Computed values

Crystal & Space group & Case & Functional & Remark & Distance between the Si-O neighbours that the load stretches most (at 32.5% tensile strain) [Å] \\
\hline
silica & P4$_{2}$/mnm & rutile-type, [001] uniaxial tension, all other stress components relaxed & r2SCAN & past the first instability in r2SCAN & 2.114 \\